Relaxed structures from a DFT study of W substituting for Al at the Σ9 (221)[1-10] symmetric tilt grain boundary in CsCl-type RuAl

They can include metastable forms and reference structures, such as a clean host or a free molecule. Learned potentials proposed many of the starting structures, and made any amorphous part.

A periodic cell (Al71Ru72W), relaxed in r2SCAN with the first 21 atoms held:
144
Lattice="6.328 6.328 0 -6.328 6.328 0 0 0 24.4298" pbc="T T T"
Al 0 2.816 0
Ru -2.109 4.213 0
Ru 2.109 4.213 0
Al -4.219 5.723 0
Al 0 5.723 0
Al 4.219 5.723 0
Al -2.109 9.144 0
Al 2.109 9.144 0
Ru 0 10.541 0
Ru -4.219 7.875 1.265
Ru 0 7.875 1.265
Ru 4.219 7.875 1.265
Al -2.109 6.27 1.67
Al 2.109 6.27 1.67
Al 0 12.598 1.67
Al -2.109 6.27 22.76
Al 2.109 6.27 22.76
Al 0 12.598 22.76
Ru -4.219 7.875 23.165
Ru 0 7.875 23.165
Ru 4.219 7.875 23.165
Ru -4.218 4.906 2.177
Ru 0.001 4.906 2.187
Ru 4.219 4.906 2.187
Al -2.107 3.624 2.648
Al 2.11 3.622 2.648
Al 0.001 9.952 2.647
Ru 0.001 2.118 2.935
Ru -2.107 8.446 2.935
Ru 2.112 8.443 2.936
Al -4.218 7.006 3.684
Al 0.002 7.012 3.682
Al 4.219 7.012 3.683
Ru -2.105 5.64 4.155
Ru 2.11 5.634 4.157
Ru -0.003 11.968 4.155
Al 0 4.191 4.643
Al -2.108 10.52 4.643
Al 2.11 10.533 4.606
Ru -2.116 2.821 5.091
Ru 2.109 2.81 5.085
Ru 0.006 9.149 5.09
Al 2.109 7.77 5.54
Al 0.001 1.44 5.561
Al -2.109 7.767 5.561
Ru -4.218 6.318 6.115
Ru 0.014 6.332 6.107
Ru 4.206 6.333 6.108
Al -2.095 4.9 6.637
Al 2.11 4.866 6.642
Al -0.012 11.228 6.637
Ru 0.003 3.512 7.118
Ru -2.11 9.84 7.118
Ru 2.11 9.845 7.102
Al -2.088 2.13 7.558
Al 2.11 2.13 7.573
Al -0.021 8.457 7.557
Ru -0.004 0.683 8.069
Ru -2.104 7.011 8.069
Ru 2.11 7.035 8.063
Al 4.198 5.65 8.53
Al 0.02 5.65 8.529
Al -4.218 5.638 8.558
Ru -2.092 4.216 9.201
Ru 2.109 4.213 9.249
Ru -0.019 10.544 9.2
Al 0.01 2.706 9.562
Al -2.12 9.034 9.562
W 2.108 9.108 9.559
Ru -4.219 7.74 10.039
Ru 0.004 7.75 10.046
Ru 4.215 7.751 10.047
Al 0.017 0.024 10.564
Al 2.11 6.345 10.579
Al -2.126 6.351 10.565
Ru -0.003 4.779 10.95
Ru -4.219 4.829 11.03
Ru 4.229 4.778 10.95
Al -2.13 3.518 12.119
Al 0.02 9.846 12.137
Ru -0.015 2.125 12.218
Al 2.11 3.519 12.195
Al -0.01 6.907 12.235
Al 4.228 6.907 12.236
Al -4.219 6.99 12.248
Ru 2.109 8.411 12.226
Ru -2.095 8.452 12.217
Ru -4.218 4.802 13.527
Ru -0.016 4.763 13.497
Ru 4.233 4.763 13.498
Al 0 0.072 13.9
Al -2.109 6.4 13.9
Al 2.109 6.368 13.901
Ru 0.003 7.749 14.414
Ru 4.215 7.75 14.415
Ru -4.219 7.754 14.436
Al -0.003 2.7 14.884
Al -2.105 9.028 14.884
Al 2.109 9.027 14.876
Ru -2.113 4.217 15.153
Ru 2.109 4.204 15.165
Ru 0.004 10.546 15.154
Al 0.005 5.646 15.903
Al 4.214 5.646 15.904
Al -4.218 5.654 15.929
Ru -0.003 0.69 16.395
Ru -2.105 7.018 16.395
Ru 2.109 7.02 16.393
Al -2.11 2.137 16.869
Al 2.109 2.136 16.882
Al 0 8.465 16.868
Ru -0.002 3.512 17.315
Ru -2.108 9.84 17.315
Ru 2.109 9.839 17.314
Al -2.109 4.879 17.778
Al 2.109 4.88 17.775
Al 0 11.207 17.778
Ru -4.219 6.328 18.34
Ru 0 6.328 18.329
Ru 4.219 6.328 18.329
Al 0 1.45 18.887
Al -2.109 7.778 18.887
Al 2.11 7.776 18.886
Ru -2.109 2.817 19.345
Ru 2.109 2.819 19.349
Ru 0.001 9.144 19.345
Al -0.001 4.193 19.79
Al -2.108 10.521 19.79
Al 2.109 10.518 19.791
Ru -2.11 5.637 20.27
Ru 2.109 5.636 20.27
Ru 0 11.965 20.27
Al -4.219 7.013 20.757
Al 0 7.011 20.753
Al 4.218 7.011 20.753
Ru -0.001 2.118 21.496
Ru -2.108 8.446 21.497
Ru 2.109 8.446 21.497
Al -2.11 3.624 21.782
Al 2.109 3.624 21.784
Al 0 9.952 21.782
Ru -4.218 4.906 22.244
Ru 0 4.906 22.244
Ru 4.218 4.906 22.244

A periodic cell (Al71Ru72W), relaxed in r2SCAN with the first 21 atoms held:
144
Lattice="6.328 6.328 0 -6.328 6.328 0 0 0 24.4298" pbc="T T T"
Al 0 2.816 0
Ru -2.109 4.213 0
Ru 2.109 4.213 0
Al -4.219 5.723 0
Al 0 5.723 0
Al 4.219 5.723 0
Al -2.109 9.144 0
Al 2.109 9.144 0
Ru 0 10.541 0
Ru -4.219 7.875 1.265
Ru 0 7.875 1.265
Ru 4.219 7.875 1.265
Al -2.109 6.27 1.67
Al 2.109 6.27 1.67
Al 0 12.598 1.67
Al -2.109 6.27 22.76
Al 2.109 6.27 22.76
Al 0 12.598 22.76
Ru -4.219 7.875 23.165
Ru 0 7.875 23.165
Ru 4.219 7.875 23.165
Ru -4.218 4.902 2.183
Ru 0 4.903 2.184
Ru 4.22 4.903 2.184
Al -2.108 3.622 2.648
Al 2.111 3.621 2.642
Al 0.001 9.95 2.647
Ru -0.001 2.116 2.935
Ru -2.104 8.443 2.935
Ru 2.111 8.441 2.93
Al -4.218 7.004 3.671
Al -0.002 7.004 3.685
Al 4.223 7.004 3.684
Ru 2.11 5.633 4.149
Ru -2.109 5.632 4.16
Ru 0 11.959 4.16
Al 0 4.192 4.641
Al -2.109 10.52 4.64
Al 2.11 10.507 4.634
Ru -2.108 2.812 5.086
Ru 2.109 2.807 5.072
Ru 0 9.14 5.086
Al 2.109 7.77 5.526
Al -0.003 1.434 5.552
Al -2.106 7.762 5.553
Ru -4.218 6.304 6.087
Ru 0.009 6.323 6.119
Ru 4.21 6.324 6.119
Al 2.11 4.877 6.615
Al -2.107 4.876 6.659
Al -0.001 11.205 6.66
Ru 0.006 3.502 7.108
Ru -2.114 9.83 7.108
Ru 2.11 9.818 7.116
Al -4.218 8.405 7.523
Al -2.104 2.133 7.558
Al -0.004 8.46 7.558
Ru -0.006 0.692 8.06
Ru -2.103 7.019 8.06
Ru 2.11 6.991 8.09
Al -0.034 5.613 8.547
Al 4.253 5.613 8.547
Al -4.219 5.652 8.527
Ru 2.11 4.167 9.135
Ru -2.129 4.197 9.263
Ru 0.02 10.524 9.261
Al 0.011 2.738 9.559
Al 2.109 9.036 9.566
Al -2.12 9.065 9.558
Ru -4.219 7.776 10.02
Ru -0.009 7.751 10.019
Ru 4.229 7.75 10.019
Al 0.02 0.052 10.545
W 2.11 6.241 10.52
Al -2.128 6.381 10.545
Ru -4.215 4.778 10.958
Ru -0.009 4.792 10.996
Ru 4.233 4.791 10.995
Ru 0.002 2.141 12.213
Al 2.109 3.557 12.187
Al -0.034 6.945 12.226
Al 4.252 6.945 12.226
Al -4.219 6.955 12.211
Ru 2.109 8.396 12.19
Ru -2.112 8.469 12.213
Al -2.127 3.514 12.333
Al 0.018 9.842 12.328
Ru -4.22 4.814 13.482
Ru -0.001 4.794 13.523
Ru 4.219 4.794 13.523
Al 0.004 0.074 13.903
Al -2.114 6.401 13.903
Al 2.109 6.396 13.875
Ru -4.219 7.767 14.406
Ru 0.002 7.769 14.407
Ru 4.215 7.769 14.406
Al -0.002 2.713 14.878
Al -2.108 9.041 14.878
Al 2.109 9.062 14.864
Ru -2.105 4.23 15.178
Ru 2.109 4.228 15.164
Ru -0.005 10.558 15.177
Al -4.219 5.66 15.904
Al 0 5.669 15.918
Al 4.218 5.669 15.917
Ru 0.001 0.707 16.392
Ru -2.11 7.036 16.392
Ru 2.11 7.041 16.379
Al -2.109 2.15 16.866
Al 2.109 2.149 16.867
Al 0 8.478 16.867
Ru 0.001 3.525 17.316
Ru -2.111 9.853 17.316
Ru 2.109 9.851 17.314
Al -2.11 4.893 17.779
Al 2.109 4.898 17.774
Al 0.001 11.22 17.779
Ru -4.219 6.339 18.329
Ru 0 6.341 18.334
Ru 4.218 6.341 18.334
Al 0.001 1.458 18.884
Al -2.11 7.786 18.885
Al 2.109 7.785 18.879
Ru -2.109 2.825 19.345
Ru 2.109 2.828 19.343
Ru -0.001 9.153 19.345
Al 0 4.2 19.79
Al -2.11 10.528 19.79
Al 2.109 10.527 19.788
Ru -2.11 5.643 20.27
Ru 2.109 5.644 20.269
Ru 0 11.971 20.27
Al -4.219 7.019 20.751
Al 0 7.017 20.754
Al 4.218 7.017 20.754
Ru -0.001 2.121 21.497
Ru -2.109 8.449 21.497
Ru 2.109 8.45 21.496
Al -2.11 3.627 21.782
Al 2.109 3.626 21.781
Al 0 9.954 21.782
Ru -4.219 4.909 22.242
Ru 0 4.908 22.243
Ru 4.218 4.908 22.243

A periodic cell (Al71Ru72W), relaxed in r2SCAN with the first 21 atoms held:
144
Lattice="6.328 6.328 0 -6.328 6.328 0 0 0 24.4298" pbc="T T T"
Al 0 2.816 0
Ru -2.109 4.213 0
Ru 2.109 4.213 0
Al -4.219 5.723 0
Al 0 5.723 0
Al 4.219 5.723 0
Al -2.109 9.144 0
Al 2.109 9.144 0
Ru 0 10.541 0
Ru -4.219 7.875 1.265
Ru 0 7.875 1.265
Ru 4.219 7.875 1.265
Al -2.109 6.27 1.67
Al 2.109 6.27 1.67
Al 0 12.598 1.67
Al -2.109 6.27 22.76
Al 2.109 6.27 22.76
Al 0 12.598 22.76
Ru -4.219 7.875 23.165
Ru 0 7.875 23.165
Ru 4.219 7.875 23.165
Ru -4.218 4.906 2.187
Ru 0.001 4.906 2.188
Ru 4.219 4.906 2.187
Al 0.002 9.95 2.649
Al -2.108 3.624 2.651
Al 2.11 3.624 2.651
Ru 0.001 2.12 2.937
Ru -2.11 8.447 2.941
Ru 2.114 8.447 2.94
Al -4.217 7.015 3.681
Al 0.001 7.011 3.679
Al 4.218 7.015 3.682
Ru 0 11.97 4.149
Ru -2.109 5.64 4.162
Ru 2.11 5.64 4.162
Al 0 4.201 4.645
Al -2.109 10.525 4.642
Al 2.109 10.525 4.641
Ru -2.105 2.823 5.09
Ru 2.105 2.823 5.09
Ru 0 9.145 5.085
Al 0 1.443 5.555
Al -2.11 7.778 5.557
Al 2.11 7.778 5.557
Ru -4.212 6.335 6.105
Ru 0.001 6.336 6.106
Ru 4.213 6.334 6.105
Al 0.001 11.228 6.616
Al -2.109 4.892 6.662
Al 2.11 4.891 6.662
Ru 0.001 3.512 7.119
Ru -2.106 9.847 7.113
Ru 2.108 9.848 7.114
Al -2.113 2.134 7.569
Al 2.114 2.134 7.568
Al 0 8.468 7.573
Ru 0 0.689 8.055
Ru -2.097 7.033 8.063
Ru 2.097 7.033 8.063
Al -0.001 5.641 8.532
Al -4.213 5.653 8.533
Al 4.213 5.652 8.534
Ru -0.001 10.544 9.207
Ru -2.11 4.21 9.267
Ru 2.109 4.21 9.266
Al -0.001 2.699 9.571
Al -2.101 9.07 9.552
Al 2.099 9.07 9.552
Ru -4.202 7.758 10.039
Ru 4.202 7.758 10.04
Ru 0 7.792 10.075
Al -0.001 0.048 10.535
Al -2.085 6.393 10.533
Al 2.086 6.395 10.532
Ru 0.004 4.782 10.948
Ru -4.187 4.806 10.96
Ru 4.188 4.805 10.961
W -0.001 9.914 11.872
Ru -0.001 2.127 12.216
Al -4.229 6.938 12.22
Al -0.001 6.906 12.236
Al 4.227 6.938 12.222
Ru -2.081 8.471 12.215
Ru 2.078 8.472 12.215
Al -2.106 3.532 12.273
Al 2.105 3.53 12.283
Ru -4.264 4.769 13.483
Ru -0.001 4.78 13.496
Ru 4.263 4.769 13.485
Al -0.001 0.053 13.877
Al -2.107 6.375 13.902
Al 2.106 6.375 13.902
Ru -4.211 7.749 14.401
Ru 4.211 7.75 14.402
Ru 0 7.768 14.403
Al 0 2.698 14.868
Al -2.112 9.036 14.885
Al 2.111 9.037 14.885
Ru -2.116 4.2 15.169
Ru 2.115 4.2 15.169
Ru -0.001 10.528 15.158
Al -4.212 5.64 15.899
Al 0 5.648 15.902
Al 4.211 5.641 15.899
Ru 0 0.681 16.376
Ru -2.106 7.02 16.383
Ru 2.106 7.021 16.383
Al -2.11 2.129 16.868
Al 2.109 2.129 16.867
Al -0.001 8.463 16.868
Ru -0.001 3.507 17.309
Ru -2.112 9.839 17.32
Ru 2.11 9.838 17.32
Al -2.107 4.88 17.773
Al 2.106 4.881 17.773
Al 0 11.206 17.777
Ru -4.219 6.325 18.325
Ru 0 6.328 18.329
Ru 4.219 6.324 18.325
Al 0 1.443 18.874
Al -2.11 7.772 18.881
Al 2.11 7.772 18.881
Ru -2.108 2.815 19.342
Ru 2.108 2.815 19.342
Ru 0 9.142 19.345
Al -0.001 4.191 19.785
Al -2.11 10.518 19.791
Al 2.109 10.518 19.791
Ru -2.11 5.635 20.268
Ru 2.109 5.635 20.268
Ru -0.001 11.963 20.27
Al -4.219 7.01 20.75
Al -0.001 7.009 20.753
Al 4.218 7.01 20.75
Ru 0 2.116 21.493
Ru -2.111 8.444 21.492
Ru 2.11 8.444 21.493
Al -2.109 3.622 21.78
Al 2.109 3.622 21.78
Al 0 9.95 21.781
Ru -4.219 4.905 22.244
Ru 0 4.904 22.243
Ru 4.218 4.905 22.243

A periodic cell (Al71Ru72W), relaxed in r2SCAN with the first 21 atoms held:
144
Lattice="6.328 6.328 0 -6.328 6.328 0 0 0 24.4298" pbc="T T T"
Al 0 2.816 0
Ru -2.109 4.213 0
Ru 2.109 4.213 0
Al -4.219 5.723 0
Al 0 5.723 0
Al 4.219 5.723 0
Al -2.109 9.144 0
Al 2.109 9.144 0
Ru 0 10.541 0
Ru -4.219 7.875 1.265
Ru 0 7.875 1.265
Ru 4.219 7.875 1.265
Al -2.109 6.27 1.67
Al 2.109 6.27 1.67
Al 0 12.598 1.67
Al -2.109 6.27 22.76
Al 2.109 6.27 22.76
Al 0 12.598 22.76
Ru -4.219 7.875 23.165
Ru 0 7.875 23.165
Ru 4.219 7.875 23.165
Ru -4.216 4.906 2.184
Ru 0.001 4.904 2.184
Ru 4.218 4.906 2.184
Al -2.107 3.623 2.647
Al 2.111 3.623 2.647
Al 0.002 9.955 2.636
Ru 0.003 2.117 2.933
Ru -2.108 8.447 2.932
Ru 2.113 8.447 2.932
Al -4.217 7.011 3.678
Al 0.001 7.01 3.669
Al 4.22 7.011 3.678
Ru -2.108 5.637 4.158
Ru 2.11 5.637 4.158
Ru 0.001 11.964 4.155
Al 0.001 4.188 4.634
Al -2.11 10.523 4.636
Al 2.112 10.524 4.636
Ru -2.109 2.818 5.084
Ru 2.11 2.818 5.084
Ru 0 9.15 5.064
Al 0.001 1.443 5.545
Al -2.108 7.776 5.545
Al 2.11 7.777 5.545
Ru -4.216 6.329 6.102
Ru 0.001 6.325 6.084
Ru 4.217 6.329 6.102
Al 0.001 11.208 6.647
Al -2.106 4.884 6.652
Al 2.108 4.883 6.653
Ru 0.001 3.504 7.105
Ru -2.111 9.843 7.106
Ru 2.114 9.843 7.106
Al 0.001 8.47 7.503
Al -2.108 2.131 7.564
Al 2.11 2.131 7.565
Ru 0.001 0.681 8.04
Ru -2.102 7.025 8.045
Ru 2.103 7.026 8.045
Al -4.216 5.644 8.531
Al 0.001 5.638 8.496
Al 4.216 5.643 8.531
Ru 2.089 4.211 9.25
Ru -2.089 4.212 9.251
Ru 0 10.52 9.26
Al 0 2.69 9.536
Al -2.142 9.048 9.535
Al 2.142 9.048 9.535
Ru -4.225 7.753 10.035
Ru 0.001 7.772 9.966
Ru 4.226 7.753 10.035
Al 0.001 0.049 10.534
Al -2.155 6.365 10.51
Al 2.156 6.363 10.511
Ru -4.227 4.765 10.949
Ru 0.002 4.793 10.94
Ru 4.233 4.765 10.95
Ru 0 2.131 12.215
Al -2.11 3.52 12.215
Al 2.11 3.521 12.211
Al -4.239 6.914 12.215
W 0 6.918 12.215
Al 4.239 6.915 12.215
Ru -2.077 8.41 12.216
Ru 2.076 8.41 12.215
Al 0 9.907 12.219
Ru -4.228 4.765 13.481
Ru 0 4.793 13.49
Ru 4.229 4.766 13.481
Al 0 0.05 13.896
Al -2.155 6.366 13.92
Al 2.155 6.367 13.921
Ru -4.226 7.754 14.395
Ru 4.226 7.754 14.396
Ru 0 7.775 14.464
Al 0 2.692 14.895
Al -2.142 9.05 14.895
Al 2.142 9.049 14.896
Ru -2.09 4.213 15.179
Ru 2.089 4.213 15.179
Ru 0 10.522 15.17
Al -4.216 5.644 15.9
Al 0 5.639 15.933
Al 4.216 5.644 15.9
Ru 0 0.682 16.39
Ru -2.102 7.028 16.386
Ru 2.103 7.027 16.386
Al -2.109 2.133 16.866
Al 2.109 2.133 16.866
Al 0 8.472 16.927
Ru 0 3.506 17.325
Ru -2.114 9.844 17.324
Ru 2.112 9.844 17.325
Al -2.107 4.884 17.777
Al 2.107 4.884 17.777
Al 0 11.208 17.782
Ru -4.217 6.329 18.328
Ru 0 6.325 18.346
Ru 4.216 6.33 18.328
Al 0 1.444 18.885
Al -2.11 7.777 18.886
Al 2.109 7.777 18.886
Ru -2.109 2.817 19.346
Ru 2.109 2.817 19.346
Ru 0 9.149 19.365
Al 0 4.187 19.796
Al -2.112 10.523 19.794
Al 2.111 10.523 19.794
Ru -2.109 5.636 20.271
Ru 2.109 5.636 20.271
Ru -0.001 11.964 20.274
Al -4.219 7.011 20.752
Al 0 7.01 20.761
Al 4.218 7.011 20.752
Ru 0 2.116 21.497
Ru -2.111 8.446 21.499
Ru 2.11 8.447 21.499
Al -2.109 3.623 21.783
Al 2.108 3.623 21.783
Al 0 9.955 21.793
Ru -4.218 4.906 22.245
Ru 0 4.904 22.246
Ru 4.217 4.906 22.245

A slab (Al71Ru72W, net moment 5.2 μB), relaxed in r2SCAN with the first 21 atoms held:
144
Lattice="6.328 6.328 0 -6.328 6.328 0 0 0 36.23" pbc="T T F"
Al -2.109 6.254 15.664
Al 2.109 6.254 15.664
Al 0 12.582 15.664
Ru -4.219 7.867 16.067
Ru 0 7.867 16.067
Ru 4.219 7.867 16.067
Ru -2.109 4.2 17.331
Ru 2.109 4.2 17.331
Al -4.219 5.71 17.33
Al 0 5.71 17.33
Al 4.219 5.71 17.33
Ru 0 10.528 17.331
Al 0 2.807 17.37
Al -2.109 9.135 17.37
Al 2.109 9.135 17.37
Ru -4.219 7.859 18.601
Ru 0 7.859 18.601
Ru 4.219 7.859 18.601
Al -2.109 6.256 18.995
Al 2.109 6.256 18.995
Al 0 12.584 18.995
Ru -4.219 5.004 6.322
Ru -0.002 4.994 6.475
Ru 4.218 4.996 6.475
Al -2.156 6.373 6.749
Al 0.045 0.044 6.75
Al 2.107 6.482 6.8
Ru -4.219 7.775 7.247
Ru -0.023 7.705 7.261
Ru 4.239 7.704 7.261
Al 2.108 9.144 7.705
Al 0.012 2.74 7.759
Al -2.122 9.069 7.759
Ru 2.108 4.24 8.018
Ru -2.037 4.183 8.133
Ru -0.073 10.511 8.134
W -4.219 5.592 8.667
Al 0.015 5.657 8.839
Al 4.202 5.656 8.839
Ru 0.01 0.68 9.252
Ru -2.12 7.009 9.252
Ru 2.109 7.053 9.262
Al -2.111 2.121 9.738
Al 2.109 2.125 9.735
Al 0.002 8.449 9.738
Ru 0.013 3.491 10.204
Ru -2.122 9.818 10.204
Ru 2.109 9.834 10.201
Al -2.093 4.881 10.686
Al 2.109 4.898 10.669
Al -0.016 11.209 10.686
Ru -4.218 6.315 11.203
Ru -0.003 6.33 11.221
Ru 4.222 6.33 11.221
Al 0.003 1.433 11.768
Al 2.109 7.748 11.783
Al -2.112 7.761 11.768
Ru -2.114 2.812 12.228
Ru 2.109 2.809 12.226
Ru 0.004 9.139 12.228
Al 0 4.185 12.683
Al -2.11 10.512 12.683
Al 2.109 10.514 12.689
Ru -2.115 5.635 13.166
Ru 2.108 5.629 13.169
Ru 0.005 11.963 13.166
Al -4.219 7.011 13.649
Al -0.002 7.005 13.647
Al 4.22 7.005 13.647
Ru -0.002 2.109 14.4
Ru -2.105 8.437 14.4
Ru 2.11 8.438 14.4
Al -2.109 3.614 14.67
Al 2.11 3.611 14.672
Al 0.002 9.942 14.671
Ru -4.218 4.897 15.142
Ru 0 4.895 15.14
Ru 4.22 4.896 15.14
Ru -4.219 4.89 19.518
Ru 0 4.89 19.518
Ru 4.218 4.89 19.518
Al -2.109 3.607 19.982
Al 2.109 3.607 19.982
Al 0 9.935 19.982
Ru 0 2.097 20.278
Ru -2.11 8.425 20.279
Ru 2.109 8.425 20.278
Al -4.219 6.988 21.029
Al -0.001 6.988 21.029
Al 4.218 6.988 21.029
Ru -2.11 5.624 21.489
Ru 2.108 5.623 21.489
Ru -0.001 11.951 21.489
Al -0.001 4.188 21.975
Al -2.11 10.516 21.975
Al 2.109 10.516 21.975
Ru -2.109 2.798 22.42
Ru 2.109 2.798 22.42
Ru 0 9.126 22.42
Al 0 1.427 22.899
Al -2.11 7.755 22.899
Al 2.109 7.755 22.899
Ru -4.219 6.321 23.477
Ru -0.001 6.321 23.477
Ru 4.218 6.321 23.477
Al -2.11 4.882 23.954
Al 2.109 4.882 23.954
Al 0 11.21 23.954
Ru 0 3.507 24.443
Ru -2.109 9.835 24.443
Ru 2.109 9.835 24.443
Al -2.109 2.122 24.914
Al 2.109 2.123 24.914
Al 0 8.45 24.914
Ru 0 0.68 25.411
Ru -2.109 7.008 25.41
Ru 2.11 7.008 25.411
Al -4.219 5.586 25.973
Al 0 5.586 25.973
Al 4.219 5.586 25.973
Ru -2.11 4.217 26.447
Ru 2.109 4.216 26.447
Ru 0 10.544 26.447
Al 0 2.788 26.903
Al -2.11 9.116 26.903
Al 2.109 9.115 26.903
Ru -4.219 7.711 27.359
Ru 0 7.711 27.359
Ru 4.218 7.711 27.359
Al -0.001 0 27.901
Al -2.11 6.328 27.901
Al 2.109 6.328 27.901
Ru -4.219 4.895 28.494
Ru -0.001 4.895 28.494
Ru 4.218 4.895 28.494
Al -2.11 3.473 28.87
Al 2.109 3.473 28.87
Al 0 9.801 28.87
Ru 0 2.109 29.372
Ru -2.109 8.437 29.372
Ru 2.109 8.437 29.372
Al -4.219 7.091 29.735
Al -0.001 7.091 29.735
Al 4.218 7.091 29.735

A slab (Al71Ru72W, net moment 8.3 μB), relaxed in r2SCAN with the first 21 atoms held:
144
Lattice="6.328 6.328 0 -6.328 6.328 0 0 0 36.23" pbc="T T F"
Al -2.109 6.254 15.664
Al 2.109 6.254 15.664
Al 0 12.582 15.664
Ru -4.219 7.867 16.067
Ru 0 7.867 16.067
Ru 4.219 7.867 16.067
Ru -2.109 4.2 17.331
Ru 2.109 4.2 17.331
Al -4.219 5.71 17.33
Al 0 5.71 17.33
Al 4.219 5.71 17.33
Ru 0 10.528 17.331
Al 0 2.807 17.37
Al -2.109 9.135 17.37
Al 2.109 9.135 17.37
Ru -4.219 7.859 18.601
Ru 0 7.859 18.601
Ru 4.219 7.859 18.601
Al -2.109 6.256 18.995
Al 2.109 6.256 18.995
Al 0 12.584 18.995
Ru -4.219 4.966 6.489
Ru -0.001 4.966 6.489
Ru 4.219 4.966 6.489
Al 0 0.102 6.808
Al -2.109 6.43 6.808
Al 2.109 6.43 6.808
Ru -4.219 7.698 7.258
Ru 0 7.698 7.258
Ru 4.218 7.698 7.258
Al -0.001 2.719 7.773
Al -2.11 9.048 7.773
Al 2.109 9.047 7.772
Ru -2.11 4.198 8.024
Ru 2.108 4.198 8.024
Ru -0.001 10.526 8.024
Al -4.219 5.649 8.838
Al 0 5.649 8.838
Al 4.218 5.649 8.838
Ru 0 0.683 9.279
Ru -2.109 7.011 9.279
Ru 2.109 7.011 9.279
Al -2.109 2.109 9.739
Al 2.109 2.109 9.739
Al 0 8.437 9.739
Ru 0 3.494 10.201
Ru -2.109 9.822 10.201
Ru 2.109 9.822 10.201
Al -2.109 4.873 10.67
Al 2.109 4.873 10.67
Al 0 11.201 10.67
Ru -4.218 6.319 11.228
Ru 0.001 6.319 11.229
Ru 4.219 6.319 11.229
Al 0 1.435 11.774
Al -2.109 7.763 11.774
Al 2.11 7.763 11.774
Ru -2.109 2.812 12.232
Ru 2.109 2.812 12.232
Ru 0 9.14 12.232
Al 0 4.18 12.684
Al -2.11 10.508 12.684
Al 2.109 10.508 12.684
Ru -2.11 5.631 13.167
Ru 2.109 5.631 13.167
Ru -0.001 11.959 13.167
Al -4.219 7.009 13.649
Al 0 7.009 13.649
Al 4.218 7.009 13.649
Ru 0.001 2.11 14.4
Ru -2.109 8.437 14.4
Ru 2.11 8.438 14.4
Al -2.109 3.612 14.674
Al 2.11 3.612 14.674
Al 0.001 9.94 14.674
Ru -4.218 4.896 15.14
Ru 0 4.896 15.141
Ru 4.219 4.896 15.141
Ru -4.219 4.891 19.513
Ru 0 4.892 19.52
Ru 4.218 4.891 19.52
Al -2.109 3.609 19.985
Al 2.109 3.607 19.983
Al 0 9.937 19.984
Ru -0.003 2.099 20.276
Ru -2.107 8.428 20.276
Ru 2.109 8.425 20.274
Al -4.22 6.988 21.03
Al -0.002 6.993 21.034
Al 4.218 6.993 21.034
Ru -2.108 5.627 21.488
Ru 2.108 5.624 21.485
Ru -0.004 11.955 21.488
Al -0.002 4.185 21.979
Al -2.11 10.513 21.979
Al 2.108 10.523 21.954
Ru -2.118 2.804 22.427
Ru 2.108 2.793 22.419
Ru 0.006 9.131 22.426
Al -0.003 1.424 22.909
Al -2.109 7.751 22.909
Al 2.108 7.752 22.892
Ru -4.221 6.316 23.479
Ru 0.007 6.323 23.479
Ru 4.207 6.323 23.479
Al 2.108 4.864 23.942
Al -2.103 4.895 23.954
Al -0.01 11.223 23.953
Ru 2.107 9.839 24.441
Ru -0.005 3.507 24.451
Ru -2.108 9.834 24.451
Al -2.097 2.119 24.91
Al 2.107 2.116 24.922
Al -0.016 8.447 24.909
Ru -0.008 0.673 25.433
Ru -2.104 7.001 25.433
Ru 2.107 7.022 25.423
Al -4.221 5.611 25.965
Al 0.013 5.596 25.965
Al 4.202 5.597 25.965
Ru 2.107 4.223 26.445
Ru -2.111 4.215 26.462
Ru -0.003 10.542 26.461
Al 0.009 2.786 26.907
Al -2.123 9.114 26.906
W 2.107 9.108 26.931
Ru -4.221 7.71 27.381
Ru -0.014 7.711 27.383
Ru 4.227 7.711 27.384
Al -6.311 6.326 27.93
Al -2.132 6.326 27.931
Al 2.106 6.29 27.937
Ru -4.222 4.914 28.496
Ru -0.027 4.889 28.48
Ru 4.24 4.889 28.48
Al -2.127 3.487 28.937
Al 2.107 3.483 28.867
Al 0.013 9.815 28.937
Ru -0.013 2.119 29.377
Ru -2.101 8.449 29.377
Ru 2.107 8.384 29.407
Al -0.041 7.043 29.756
Al 4.254 7.043 29.757
Al -4.22 7.131 29.777
